ordered BaAg2In1.5Ga0.5 [#115], under uniaxial strain of +1% in the [110] direction | DFT (r2SCAN) | lattice constant a: 4.813 Å | unit-cell edge length c: 11.35 Å | crystallographic density Dx: 7.075 g cm⁻³ | mean nearest-neighbor separation: 2.964 Å | minimum first-shell distance around Ba: 3.647 Å | maximum first-shell Ba–neighbour separation r_max: 3.756 Å
Cu2CaGeTe4 [Fmm2] | DFT-PBEsol | lattice constant a: 9.148 Å | length of lattice vector b: 9.149 Å | unit-cell edge length c: 11.31 Å | crystallographic density Dx: 5.265 g cm⁻³ | mean nearest-neighbor separation: 2.644 Å